Computed values

Calculations on Mo₂V₆Nb (space group #12) with PET-MAD-S 1.6 (machine-learned potential) (remark: without LO-TO splitting) yield a maximum zone-center phonon frequency (no LO-TO splitting) of 266 1/cm.

Calculations on Sn₃RhCa₃ (space group #12) with PET-OMat-S (machine-learned potential) (remark: without LO-TO splitting) yield a maximum zone-center phonon frequency (no LO-TO splitting) of 191 1/cm.

With PET-OMAD-S (machine-learned potential), we obtain for Rh₅Mg₄Ge (space group #123) (remark: without LO-TO splitting) a maximum zone-center phonon frequency (no LO-TO splitting) of 331 1/cm.

With GGA-PBEsol, we obtain for Al₄La₃Ge₂ (space group #12) (remark: without LO-TO splitting) a maximum zone-center phonon frequency (no LO-TO splitting) of 422 1/cm.

Calculations on Rh₃RuHf₄ (space group #139) with PET-MAD-S 1.6 (machine-learned potential) (remark: without LO-TO splitting) yield a maximum zone-center phonon frequency (no LO-TO splitting) of 167 1/cm.

With GGA-PBEsol, we obtain for CaPd2NiGa4 (space group R-3m) (remark: without LO-TO splitting) a maximum zone-center phonon frequency (no LO-TO splitting) of 206 1/cm.

Calculations on ZnHf₄Mg (space group #123) with GGA-PBEsol (remark: without LO-TO splitting) yield a maximum zone-center phonon frequency (no LO-TO splitting) of 225 1/cm.

Calculations on SnB₂O₃F₂ (space group #157) with r²SCAN+rVV10 (remark: without LO-TO splitting) yield a maximum zone-center phonon frequency (no LO-TO splitting) of 1021 1/cm.

With EAM (force field), we obtain for MgZr3 (space group R-3m) (remark: without LO-TO splitting) a maximum zone-center phonon frequency (no LO-TO splitting) of 281 1/cm.

Calculations on ZnCdMg₂Se₄ (space group #8) with GGA-PBEsol (remark: without LO-TO splitting) yield a maximum zone-center phonon frequency (no LO-TO splitting) of 301 1/cm.

With GGA-PBEsol, we obtain for Ir₂Ca₃B (space group #15) (remark: without LO-TO splitting) a maximum zone-center phonon frequency (no LO-TO splitting) of 836 1/cm.

Calculations on BiMgCa (space group #139) with GGA-PBEsol (remark: without LO-TO splitting) yield a maximum zone-center phonon frequency (no LO-TO splitting) of 233 1/cm.

Calculations on Hf4C2AsS (space group P-6m2) with SevenNet-l3i5 (machine-learned potential) (remark: without LO-TO splitting) yield a maximum zone-center phonon frequency (no LO-TO splitting) of 565 1/cm.

With GGA-PBEsol, we obtain for ZnPt₂Rh (space group #139) (remark: without LO-TO splitting) a maximum zone-center phonon frequency (no LO-TO splitting) of 217 1/cm.

Calculations on KRbN₄ (space group #12) with GGA-PBEsol (remark: without LO-TO splitting) yield a maximum zone-center phonon frequency (no LO-TO splitting) of 1913 1/cm.

With GGA-PBEsol, we obtain for PbLaSbO₆ (space group #149) (remark: without LO-TO splitting) a maximum zone-center phonon frequency (no LO-TO splitting) of 635 1/cm.

Calculations on FeZr₂Si₂ (space group #12) with SevenNet-0 (machine-learned potential) (remark: without LO-TO splitting) yield a maximum zone-center phonon frequency (no LO-TO splitting) of 410 1/cm.

Calculations on Al₈RhIr₂ (space group #71) with GGA-PBEsol (remark: without LO-TO splitting) yield a maximum zone-center phonon frequency (no LO-TO splitting) of 387 1/cm.

With rVV10, we obtain for TaHf₂S₃Se₃ (space group #146) (remark: without LO-TO splitting) a maximum zone-center phonon frequency (no LO-TO splitting) of 311 1/cm.

With PET-MAD-S 1.6 (machine-learned potential), we obtain for Ti3TaRu4 (space group P4/mmm) (remark: without LO-TO splitting) a maximum zone-center phonon frequency (no LO-TO splitting) of 329 1/cm.

With GGA-PBEsol, we obtain for RhNaRb₂Br₆ (space group #164) (remark: without LO-TO splitting) a maximum zone-center phonon frequency (no LO-TO splitting) of 253 1/cm.

Calculations on AlIrMnNb (space group #216) with r²SCAN (remark: without LO-TO splitting) yield a maximum zone-center phonon frequency (no LO-TO splitting) of 318 1/cm.

With GGA-PBEsol, we obtain for Co₃RuLa₂ (space group #194) (remark: without LO-TO splitting) a maximum zone-center phonon frequency (no LO-TO splitting) of 214 1/cm.

With GGA-PBEsol, we obtain for PdFeLa₂O₆ (space group #148) (remark: not the ground state; without LO-TO splitting) a maximum zone-center phonon frequency (no LO-TO splitting) of 553 1/cm.

Calculations on Cu₅AgNi (space group #160) with EAM (force field) (remark: without LO-TO splitting) yield a maximum zone-center phonon frequency (no LO-TO splitting) of 267 1/cm.

Calculations on PtSrPoO₆ (space group #149) with GGA-PBEsol (remark: without LO-TO splitting) yield a maximum zone-center phonon frequency (no LO-TO splitting) of 634 1/cm.

Calculations on InTi₂ (space group #194) with SevenNet-0 (machine-learned potential) (remark: without LO-TO splitting) yield a maximum zone-center phonon frequency (no LO-TO splitting) of 231 1/cm.

With PET-OMat-S (machine-learned potential), we obtain for NiRh₃B₂ (space group #12) (remark: without LO-TO splitting) a maximum zone-center phonon frequency (no LO-TO splitting) of 595 1/cm.

Calculations on PtRh₂Ru (space group #99) with MACE-MPA-0 (machine-learned potential) (remark: without LO-TO splitting) yield a maximum zone-center phonon frequency (no LO-TO splitting) of 194 1/cm.

With PET-OMat-S (machine-learned potential), we obtain for GaNi₄Pt₄ (space group #139) (remark: without LO-TO splitting) a maximum zone-center phonon frequency (no LO-TO splitting) of 239 1/cm.

Calculations on Mo₄W₂Ta₂Ti (space group #12) with PET-MAD-S 1.6 (machine-learned potential) (remark: without LO-TO splitting) yield a maximum zone-center phonon frequency (no LO-TO splitting) of 253 1/cm.

With GGA-PBEsol, we obtain for Al₃AgY₄ (space group #123) (remark: without LO-TO splitting) a maximum zone-center phonon frequency (no LO-TO splitting) of 238 1/cm.